According to HSE06@PBE, trigonal S3SeW2 (space group P3m1) has a calculated E_gap of 1.27 eV. At the HSE06@PBE level, rhombohedral Mg2O6SiSn (space group R3) shows a calculated E_gap of 4.97 eV. According to DFT (PBEsol), Mn2FePdNi4 (space group P-4m2) (1 + 1 superlattice) has a calculated E_gap of 0.00 eV. According to DFT (r2SCAN), BaAuBi (space group P63/mmc) has a calculated E_gap of 0.00 eV.